Calculated properties

According to PBEsol, RbAg$_{3}$Se$_{2}$ in P$\bar{3}$m1, no. 164 has a mean electronic relative permittivity of 5.629 and a long-wavelength refractive index (mean over directions) of 2.373. According to PBEsol, Li2TlAsSeS3 in Cm (remark: doubtful) has a mean electronic relative permittivity of 7.470 and a long-wavelength refractive index (mean over directions) of 2.733. According to AK13, AgAl$_{5}$Se$_{8}$ in P$\bar{4}$2m, no. 111 has a mean electronic relative permittivity of 4.886, a long-wavelength refractive index (mean over directions) of 2.211 and a birefringence (extraordinary less ordinary index) of -0.004. According to PBEsol, CsKLiAlH$_{6}$ in F$\bar{4}$3m, no. 216 has a mean electronic relative permittivity of 3.957, a long-wavelength refractive index (mean over directions) of 1.989 and a birefringence (extraordinary less ordinary index) of 0.000. According to PBEsol, Li$_{4}$Ta$_{7}$Nb$_{5}$O$_{32}$ in P1, no. 1 has a mean electronic relative permittivity of 5.367 and a long-wavelength refractive index (mean over directions) of 2.317. At the PBEsol level, Sb$_{2}$Ga$_{2}$O$_{4}$SeS in I4mm, no. 107 shows a mean electronic relative permittivity of 8.542 and a long-wavelength refractive index (mean over directions) of 2.923. At the PBEsol level, SrPb2Se3 in Immm shows a mean electronic relative permittivity of 12.59 and a long-wavelength refractive index (mean over directions) of 3.549. At the AK13 level, SrVSbO$_{6}$ in Cm, no. 8 shows a mean electronic relative permittivity of 4.061 and a long-wavelength refractive index (mean over directions) of 2.015.